| Crystal | Symmetry | Method | Remark | Formation energy referenced to the P-31m phases of CaNb2O6 and CdNb2O6 [meV atom⁻¹] |
|---|---|---|---|---|
| monoclinic Nb4CdCaO12 | C2/m | r²SCAN | doubtful: the cell and its end members may not have kept one structure | 1.387 |